Computed values

bismuth scandate (BiScO3) [#15] was studied in r2SCAN, where its E_f equals -2.55 eV/atom. Within r²SCAN+U, Fe4Na5O9 [#44] is found to have an E_f of -1.63 eV/atom. RhFeMn4 [#65] was studied in r2SCAN, where its E_f equals -0.15 eV/atom. Within r2SCAN, CdSi2As2 [I41/amd] is found to have an E_f of -0.08 eV/atom.